Relaxed structures from a DFT study of N on O's site in a stack of amorphous SiO2 between TaN(001) electrodes with 4.0 more O per nm²

They can include metastable forms and reference structures, such as a clean host or a free molecule. Learned potentials proposed many of the starting structures, and made any amorphous part.

A periodic cell (N66O103Si47Ta65, net moment 0.3 μB), relaxed in r2SCAN:
281
Lattice="11.2093 0 0 0 11.2093 0 0.1542 0.5646 28.8184" pbc="T T T"
Ta 10.763 2.917 0.03
Ta 9.893 7.28 0.041
N 0.88 7.594 0.049
N 0.008 0.728 0.068
N 8.612 2.362 0.07
N 1.708 3.239 0.061
N 6.005 4.186 0.076
N 3.359 5.963 0.098
N 7.7 6.812 0.109
Ta 7.187 8.941 0.112
Ta 9.096 0.198 0.239
Ta 2.217 1.026 0.197
N 10.279 5.058 0.154
N 8.178 4.699 1.635
Ta 5.188 8.589 2.031
N 6.418 2.015 2.108
N 4.029 3.904 2.094
N 1.125 5.296 2.087
N 5.513 6.366 2.135
Ta 2.608 10.256 2.058
Ta 4.162 1.699 2.16
N 10.818 2.864 2.199
Ta 1.884 3.258 2.235
Ta 3.239 5.94 2.245
N 9.909 7.266 2.216
N 3.032 8.1 2.196
Ta 9.541 9.494 2.151
Ta 6.793 10.929 2.184
N 8.842 0.453 2.313
Ta 11.049 0.611 2.266
Ta 8.562 2.643 2.301
Ta 6.192 4.238 2.296
Ta 10.179 5.019 2.317
Ta 7.749 6.661 2.329
Ta 0.955 7.493 2.277
N 7.426 8.824 2.278
N 0.524 9.71 2.276
N 4.682 10.763 2.285
N 1.985 1.112 2.353
N 4.435 1.527 4.324
Ta 6.492 2.212 4.286
Ta 10.606 2.953 4.3
Ta 3.787 3.659 4.271
Ta 1.312 5.582 4.276
Ta 5.711 6.344 4.299
Ta 9.825 7.031 4.336
N 5.034 8.405 4.251
N 2.569 10.235 4.322
N 6.92 11.215 4.341
N 0.066 0.905 4.405
Ta 8.169 4.633 4.427
N 3.538 5.855 4.439
N 0.682 7.734 4.43
N 9.398 9.225 4.375
Ta 9.138 0.214 4.493
N 8.586 2.399 4.549
N 1.575 3.405 4.453
Ta 7.182 8.981 4.497
Ta 0.325 9.903 4.527
Ta 4.777 10.552 4.508
Ta 2.237 1.28 4.584
N 5.937 4.25 4.572
N 7.744 6.822 4.631
Ta 2.898 7.992 4.559
N 10.377 5.014 4.689
Ta 4.126 1.663 6.516
N 6.331 1.946 6.495
Ta 5.296 8.624 6.499
Ta 2.449 10.203 6.549
Ta 6.824 10.966 6.531
N 8.911 0.446 6.606
Ta 11.104 0.604 6.575
Ta 1.819 3.224 6.631
N 3.859 3.858 6.558
N 8.177 4.617 6.601
Ta 3.287 6.034 6.615
N 9.982 7.213 6.644
Ta 1.008 7.564 6.584
Ta 9.449 9.482 6.592
N 1.257 5.396 6.685
N 5.576 6.385 6.698
N 3.159 8.186 6.705
N 7.441 8.794 6.705
N 4.617 10.734 6.674
N 1.998 1.078 6.756
Ta 8.46 2.553 6.798
N 10.763 2.829 6.757
Ta 5.964 4.175 6.816
N 0.375 9.646 6.779
Ta 7.835 6.669 6.883
Ta 10.39 4.993 6.952
N 4.275 1.644 8.654
Ta 6.506 2.241 8.665
N 5.167 8.537 8.676
N 2.531 10.249 8.736
N 6.821 11.166 8.69
Ta 8.998 0.19 8.79
N 11.167 0.7 8.78
Ta 8.295 4.646 8.832
N 3.409 5.922 8.752
Ta 9.841 7.15 8.81
N 0.87 7.57 8.774
Ta 2.923 8.106 8.835
N 9.461 9.285 8.778
Ta 4.794 10.635 8.819
Ta 2.136 1.207 8.924
N 8.693 2.451 8.934
N 1.787 3.318 8.853
Ta 4.048 3.831 8.892
Ta 7.277 8.967 8.918
Ta 5.629 6.359 8.984
Ta 0.415 9.806 8.966
Ta 10.784 2.964 9.071
N 6.184 4.33 9.071
Ta 1.187 5.372 9.099
N 7.715 6.824 9.104
N 10.299 5.085 9.298
O 8.728 11.326 10.648
O 3.175 8.332 10.692
O 4.614 10.852 10.712
O 2.436 1.093 10.79
O 4.198 3.669 10.812
O 5.199 6.684 10.846
O 7.046 9.04 10.781
O 0.208 9.508 10.837
O 11.008 2.476 11.004
O 1.484 5.489 11.024
O 9.521 7.677 11.424
Si 3.64 0.49 11.709
O 6.728 3.149 11.706
O 9.123 3.876 11.728
Si 4.197 7.62 11.735
Si 5.114 3.13 12.024
Si 10.497 8.926 12.033
O 7.546 5.738 12.151
Si 8.565 11.215 12.239
Si 10.056 2.66 12.297
Si 6.617 9.191 12.343
O 4.55 1.652 12.377
O 5.079 8.727 12.549
Si 7.753 4.162 12.552
Si 2.024 5.658 12.554
Si 8.49 6.975 12.594
O 9.029 1.45 12.723
O 3.193 6.792 12.677
O 9.609 10.077 12.702
O 7.078 10.716 12.716
O 2.928 10.74 12.791
O 2.719 4.367 13.22
O 7.543 8.143 13.155
O 5.221 4.13 13.282
O 0.127 8.316 13.25
O 0.832 5.906 13.602
O 9.498 6.479 13.734
O 10.53 3.052 13.817
O 8.103 3.934 14.128
Si 10.993 6.981 14.129
Si 3.963 4.447 14.257
Si 2.506 10.721 14.335
O 1.016 11.354 14.749
Si 9.359 3.223 14.975
O 4.424 5.745 15.095
O 2.119 9.316 15.142
O 3.676 11.444 15.193
O 3.719 3.22 15.256
O 8.71 1.887 15.637
O 10.991 7.197 15.707
O 6.13 2.251 15.804
Si 1.029 10.257 16.013
O 10.03 4.012 16.242
Si 4.769 2.848 16.432
O 10.853 9.613 16.518
Si 7.41 1.614 16.574
Si 4.817 5.76 16.697
O 8.617 7.885 16.751
Si 10.218 8.102 16.825
O 7.109 11.26 16.796
Si 3.543 11.458 16.836
O 6.062 6.756 16.944
O 1.981 10.994 17.149
O 5.194 4.234 17.159
O 3.988 1.747 17.318
O 3.37 6.033 17.391
O 4.592 10.444 17.478
Si 10.783 3.705 17.669
O 1.01 4.514 17.692
Si 7.242 7.664 17.711
O 10.931 2.06 17.815
O 7.554 2.342 18.047
Si 6.162 10.533 17.96
O 10.746 7.655 18.264
N 6.715 9.06 18.345
Si 2.29 5.323 18.364
O 1.946 1.873 19.004
O 9.918 4.183 18.969
O 7.747 6.708 18.951
Si 0.458 1.291 19.056
O 6.163 0.445 19.178
O 1.747 6.564 19.235
O 3.116 4.237 19.256
O 0.473 10.897 19.33
Si 7.141 1.691 19.483
Si 0.339 7.255 19.598
Si 2.741 2.85 19.987
O 8.509 1.16 20.192
O 11.016 1.809 20.441
O 3.977 1.921 20.425
O 10.739 6.166 20.434
O 6.37 2.704 20.546
Si 9.82 4.859 20.452
Si 7.851 6.787 20.549
O 0.564 8.557 20.499
Si 0.428 10.124 20.775
O 8.322 5.276 20.92
O 7.642 10.148 21.125
O 8.921 7.875 21.232
O 1.795 3.269 21.254
O 6.613 7.54 21.395
Si 8.777 11.28 21.353
Si 5.164 2.096 21.487
O 10.229 10.567 21.455
Si 0.289 2.79 21.601
O 10.406 3.955 21.658
O 1.678 10.406 21.812
Si 7.671 8.728 21.872
O 5.948 0.909 22.282
O 8.524 0.774 22.814
O 4.266 2.676 22.769
O 0.293 1.968 22.979
Si 2.258 10.273 23.322
Si 7.077 1.082 23.439
O 7.691 9.191 23.434
O 3.484 11.354 23.5
O 2.811 8.822 23.861
Si 3.712 1.704 23.977
O 7.098 2.566 24.115
O 0.985 10.517 24.288
Si 0.749 2.242 24.484
O 6.633 11.304 24.631
O 2.308 1.95 24.721
O 0.773 3.836 24.736
O 8.586 7.536 24.925
Si 8.381 9.131 24.892
O 5.736 4.611 25.038
O 3.955 6.663 24.972
O 5.108 9.097 24.994
O 9.676 10.095 25.036
Si 3.717 8.277 25.093
O 4.754 2.055 25.171
O 10.477 5.768 25.176
Si 6.05 3.029 25.264
O 11.012 1.281 25.415
Si 11.081 10.847 25.382
Si 5.973 10.274 25.665
Si 0.281 4.773 25.922
Si 4.822 5.64 25.896
Si 9.362 6.611 25.943
O 7.373 9.519 26.197
O 3.111 8.543 26.616
O 8.417 5.542 26.713
O 6.649 2.777 26.771
O 1.273 5.698 26.837
O 5.138 11.031 26.797
O 3.983 4.636 26.879
O 5.687 6.628 26.871
O 0.355 10.381 26.851
O 10.816 3.71 26.967
O 10.056 7.642 26.979
Ta 8.241 4.924 28.497
Ta 3.175 8.7 28.514
N 5.286 8.961 28.584
N 2.676 10.723 28.621
N 4.462 2.117 28.737
Ta 6.542 2.585 28.668
Ta 1.397 5.998 28.735
N 9.498 9.9 28.748
Ta 4.896 11.091 28.738
Ta 3.95 4.292 28.776
Ta 5.808 6.941 28.752
Ta 0.468 10.29 28.759
N 7.045 11.708 28.8

A periodic cell (N66O103Si47Ta65, net moment 0.1 μB), relaxed in HSE06:
281
Lattice="11.2093 0 0 0 11.2093 0 0.1542 0.5646 28.8184" pbc="T T T"
N 11.207 0.721 0.109
N 8.6 2.353 0.088
Ta 10.755 2.922 0.057
N 1.702 3.24 0.087
N 6.004 4.177 0.095
N 3.356 5.961 0.12
N 7.694 6.812 0.121
Ta 9.884 7.279 0.062
N 0.881 7.596 0.073
Ta 7.189 8.928 0.127
N 6.888 11.13 0.057
Ta 2.218 1.033 0.229
N 10.268 5.056 0.172
Ta 9.108 0.194 0.262
N 8.167 4.712 1.638
Ta 5.174 8.581 2.027
N 6.402 2.015 2.149
N 4.016 3.884 2.105
N 1.112 5.288 2.112
Ta 2.563 10.285 2.097
Ta 4.141 1.67 2.164
N 10.794 2.856 2.215
Ta 1.873 3.24 2.249
N 5.509 6.355 2.152
N 9.912 7.25 2.24
N 3.023 8.107 2.212
Ta 9.553 9.476 2.153
N 8.829 0.449 2.297
Ta 11.037 0.615 2.292
Ta 8.536 2.653 2.311
Ta 6.193 4.23 2.306
Ta 10.163 5.003 2.331
Ta 3.231 5.939 2.256
Ta 7.74 6.661 2.345
Ta 0.97 7.48 2.285
N 7.418 8.817 2.256
N 0.517 9.712 2.289
N 4.665 10.743 2.278
Ta 6.782 10.907 2.253
N 1.965 1.123 2.385
N 4.416 1.533 4.334
Ta 6.487 2.199 4.323
Ta 10.605 2.972 4.312
Ta 3.784 3.659 4.272
Ta 1.323 5.574 4.273
Ta 5.697 6.35 4.302
N 5.036 8.421 4.26
N 2.549 10.244 4.349
Ta 9.141 0.201 4.43
N 0.049 0.908 4.418
N 3.537 5.858 4.449
Ta 9.797 7.029 4.356
N 0.68 7.719 4.42
N 9.395 9.221 4.38
N 6.919 11.206 4.359
N 8.59 2.389 4.521
N 1.577 3.399 4.455
Ta 8.154 4.64 4.457
Ta 7.189 8.965 4.471
Ta 0.305 9.897 4.531
Ta 4.761 10.572 4.518
Ta 2.22 1.282 4.598
N 5.925 4.245 4.556
N 7.723 6.814 4.63
Ta 2.91 8.005 4.563
N 10.378 5.029 4.667
Ta 4.104 1.66 6.516
N 6.31 1.911 6.485
Ta 5.315 8.623 6.498
Ta 6.761 10.953 6.503
N 8.908 0.411 6.558
Ta 11.147 0.591 6.559
Ta 1.806 3.19 6.622
N 3.865 3.84 6.566
N 8.238 4.596 6.619
Ta 3.287 6.011 6.61
N 9.979 7.182 6.639
Ta 1.014 7.558 6.564
Ta 9.467 9.484 6.606
Ta 2.445 10.123 6.56
N 2.026 1.025 6.743
Ta 8.443 2.5 6.742
N 10.762 2.817 6.747
N 1.281 5.39 6.667
N 5.582 6.369 6.68
N 3.175 8.137 6.704
N 7.462 8.802 6.669
N 4.574 10.714 6.681
Ta 6.013 4.135 6.789
N 0.382 9.62 6.756
Ta 10.441 4.984 6.934
Ta 7.814 6.663 6.875
N 4.286 1.639 8.647
Ta 6.506 2.217 8.62
N 6.831 11.13 8.634
N 3.43 5.887 8.728
N 0.881 7.572 8.742
N 5.161 8.534 8.678
N 2.5 10.222 8.716
Ta 9.064 11.371 8.746
N 11.181 0.716 8.766
N 1.778 3.302 8.837
Ta 8.248 4.677 8.792
Ta 9.854 7.13 8.786
Ta 2.925 8.098 8.819
N 9.437 9.248 8.787
Ta 4.793 10.619 8.802
Ta 2.142 1.222 8.887
N 8.677 2.473 8.856
Ta 4.078 3.82 8.894
Ta 7.272 8.914 8.892
Ta 0.333 9.81 8.949
N 6.163 4.34 9.036
Ta 5.636 6.407 8.96
Ta 10.76 2.985 9.053
Ta 1.181 5.356 9.054
N 7.733 6.817 9.117
N 10.268 5.075 9.258
O 8.705 11.353 10.59
O 3.18 8.313 10.665
O 7.039 9.041 10.747
O 4.599 10.855 10.682
O 2.435 1.092 10.752
O 4.214 3.66 10.793
O 5.206 6.688 10.815
O 0.193 9.494 10.813
O 10.97 2.492 10.972
O 1.479 5.484 10.986
O 9.514 7.678 11.432
Si 3.632 0.5 11.683
O 6.728 3.18 11.727
O 9.121 3.902 11.738
Si 4.2 7.611 11.713
Si 5.118 3.136 12.029
Si 10.48 8.935 12.02
O 7.541 5.755 12.18
Si 8.544 11.232 12.181
O 4.555 1.654 12.342
Si 10.037 2.669 12.284
Si 6.612 9.2 12.308
Si 2.007 5.662 12.519
O 5.078 8.724 12.513
Si 7.76 4.183 12.571
O 3.197 6.775 12.639
Si 8.486 6.995 12.607
O 9.591 10.104 12.646
O 9.003 1.462 12.677
O 7.062 10.73 12.659
O 2.924 10.767 12.777
O 7.536 8.172 13.138
O 2.681 4.379 13.218
O 5.182 4.144 13.273
O 0.1 8.356 13.253
O 0.811 5.949 13.548
O 9.488 6.512 13.75
O 10.521 3.026 13.804
O 8.116 3.942 14.138
Si 10.988 7.012 14.122
Si 3.928 4.457 14.252
Si 2.506 10.743 14.323
O 1.023 11.378 14.738
Si 9.366 3.213 14.976
O 4.387 5.752 15.09
O 2.112 9.339 15.117
O 3.705 3.222 15.241
O 3.679 11.449 15.181
O 8.7 1.891 15.637
O 11.002 7.217 15.698
O 6.125 2.264 15.804
Si 1.028 10.275 15.995
O 10.061 3.996 16.229
Si 4.757 2.856 16.416
O 10.849 9.633 16.489
Si 7.397 1.615 16.572
Si 4.815 5.774 16.685
O 8.624 7.882 16.743
Si 10.216 8.125 16.81
O 7.092 11.267 16.783
Si 3.543 11.461 16.823
O 6.069 6.755 16.909
O 5.173 4.243 17.139
O 1.982 11 17.132
O 3.974 1.755 17.297
O 3.38 6.053 17.399
O 4.589 10.456 17.469
Si 10.806 3.715 17.664
O 1.027 4.53 17.687
Si 7.233 7.68 17.698
O 10.955 2.076 17.832
O 7.554 2.335 18.045
Si 6.162 10.521 17.955
O 10.764 7.705 18.248
N 6.715 9.061 18.341
Si 2.297 5.348 18.366
O 7.722 6.704 18.934
O 1.956 1.907 19.028
O 9.935 4.205 18.952
Si 0.474 1.319 19.081
O 6.162 0.441 19.171
O 1.747 6.593 19.222
O 3.107 4.276 19.284
O 0.507 10.93 19.361
Si 7.145 1.677 19.476
Si 0.343 7.289 19.58
Si 2.747 2.886 20.009
O 8.511 1.147 20.188
O 3.989 1.963 20.432
Si 9.825 4.891 20.426
O 10.732 6.202 20.401
O 11.022 1.838 20.459
O 6.39 2.695 20.546
Si 7.838 6.795 20.526
O 0.574 8.577 20.494
Si 0.437 10.137 20.79
O 8.325 5.29 20.897
O 8.909 7.883 21.202
O 7.637 10.154 21.152
O 1.805 3.282 21.284
O 6.614 7.538 21.401
Si 8.777 11.28 21.356
Si 5.181 2.107 21.486
O 10.23 10.575 21.454
Si 0.289 2.829 21.609
O 10.423 4.007 21.638
O 1.673 10.395 21.85
Si 7.674 8.723 21.869
O 5.955 0.924 22.294
O 8.527 0.783 22.814
O 4.287 2.674 22.776
O 0.254 2.034 23.001
Si 2.274 10.26 23.347
Si 7.085 1.081 23.446
O 7.722 9.166 23.438
O 3.506 11.336 23.504
O 2.825 8.813 23.897
Si 3.73 1.689 23.965
O 7.107 2.549 24.158
O 1.02 10.511 24.332
Si 0.761 2.254 24.493
O 6.639 11.284 24.621
O 2.317 1.937 24.679
O 0.824 3.836 24.806
O 8.63 7.539 24.94
Si 8.414 9.13 24.889
O 3.961 6.653 25.009
O 5.118 9.083 25.028
O 9.704 10.096 25.044
O 5.73 4.589 25.077
Si 3.729 8.266 25.125
O 4.754 2.034 25.176
O 10.493 5.753 25.211
Si 6.046 3.006 25.292
O 11.038 1.283 25.425
Si 11.103 10.85 25.406
Si 5.999 10.261 25.667
Si 4.822 5.624 25.928
Si 0.296 4.77 25.969
Si 9.381 6.606 25.965
O 7.402 9.516 26.189
O 8.426 5.549 26.736
O 3.134 8.534 26.655
O 6.629 2.758 26.81
O 5.191 11.025 26.818
O 3.979 4.629 26.916
O 1.268 5.699 26.892
O 5.685 6.604 26.909
O 0.354 10.4 26.887
O 10.816 3.705 27.003
O 10.065 7.63 27.013
Ta 8.257 4.924 28.511
Ta 3.214 8.698 28.543
N 5.321 8.947 28.575
Ta 6.531 2.598 28.702
N 2.703 10.714 28.693
Ta 4.919 11.05 28.746
N 4.459 2.102 28.762
Ta 3.951 4.282 28.801
Ta 1.389 6.013 28.783
Ta 5.801 6.928 28.783
N 9.483 9.905 28.754
Ta 0.45 10.264 28.794
